DFT results

## low-pressure BMg3N3, Ge_{B}, substituted fraction x = 1/8
r²SCAN+rVV10 results
net spin moment of the cell: 1 μB
largest spin moment on one atom: 0.190 μB

## Ba3Fe2HfO9 in P-3m1, trigonal, neutral V_{O} (next to 1 Fe and 1 Hf), 30-atom host supercell
DFT (r2SCAN) results
net spin moment of the cell: 17.93 μB
largest spin moment on one atom: 3.969 μB

## KBr3 in R-3m, Te substituting for Br (2-fold site), 1 in 24
AM05 results
net spin moment of the cell: 1 μB
largest spin moment on one atom: 0.441 μB

## chalcopyrite P2SiZn in I-42d, tetragonal, Hf_{Zn}, substituted fraction x = 1/8
DFT (r2SCAN) results
remark: doubtful
net spin moment of the cell: 1.925 μB

## NiO8Re2 in P-3m1, trigonal, neutral V_{Re}, 33-atom host supercell
LDA+U results
net spin moment of the cell: 7 μB
largest spin moment on one atom: 1.728 μB

## In2O7Si2 in C2/m, monoclinic, Co_{Si}, substituted fraction x = 1/8
DFT-PBEsol results
net spin moment of the cell: 5 μB
largest spin moment on one atom: 2.961 μB

## La2Ni2O5 in C2/c, monoclinic, In_{Ni} (6-fold site), substituted fraction x = 1/8
EV93 results
net spin moment of the cell: 5.008 μB
largest spin moment on one atom: 1.407 μB

## AgAlIn4Te8 in P-42m, tetragonal, Bi_{Te} (next to 1 Ag and 2 In), substituted fraction x = 1/16
r²SCAN+rVV10 results
remark: doubtful
net spin moment of the cell: 0.333 μB
largest spin moment on one atom: 0.145 μB

## Br4I2K2Te in I4/m, tetragonal, neutral V_{K}, 36-atom host supercell
DFT-PBEsol results
remark: doubtful
net spin moment of the cell: 0.000 μB
largest spin moment on one atom: 0.000 μB

## AlGa5P4Sb2 in Pmm2, orthorhombic, Ge_{P} (next to 4 Ga), substituted fraction x = 1/8
rev-vdW-DF2 results
remark: doubtful
net spin moment of the cell: 0.116 μB
largest spin moment on one atom: 0.017 μB

## CrAu8 in I4/mmm, Pt substituting for Au (next to 10 Au and 2 Cr), 1 in 24
r²SCAN+rVV10 results
remark: doubtful
net spin moment of the cell: 13.56 μB

## BaTiO3 in Amm2, Ir substituting for Ti, 25% Ir
DFT (LDA) results
net spin moment of the cell: 1 μB
largest spin moment on one atom: 0.539 μB

## FHNiO in R3m, rhombohedral, Pd_{Ni}, substituted fraction x = 1/7
DFT-PBEsol results
remark: doubtful: the run may have ended in a false, metastable or unconverged electronic or spin state
net spin moment of the cell: 10 μB

## Al6C3N2 in R-3m, Cr substituting for Al (next to 3 C), 1 in 18
DFT (r2SCAN) results
remark: doubtful: the moment doesn't fit the electron count, so bands are partly filled on this k-mesh
net spin moment of the cell: 2.041 μB
largest spin moment on one atom: 1.892 μB

## Cs2RhF4Cl2 in I4/mmm, neutral Cl vacancy, 36-atom cell
r²SCAN+D3(BJ) results
net spin moment of the cell: 3 μB
largest spin moment on one atom: 0.599 μB

## ordered Cs0.4Li0.6Br in C2/m, monoclinic, Te_{Br} (4-fold site), substituted fraction x = 1/15
DFT-PBEsol results
net spin moment of the cell: 1 μB
largest spin moment on one atom: 0.307 μB